Task: estimate the r2SCAN+rVV10 result for NbSbF10 (P-1).
Answer: E_f -2.91 eV atom⁻¹

Q: What does r²SCAN give for Na4Li8Sn3Sb (Pm-3m)?
A: The shear modulus is 20 GPa and the Young's modulus E is 48 GPa.

Task: estimate the r²SCAN result for SrY2Te3 (P63/mmc).
Answer: magnetic moment per atom 0.00 μB/atom

Q: What does r²SCAN give for the (103) surface of Nd3GeS2 (Immm)?
A: The surface formation energy is 0.70 J/m².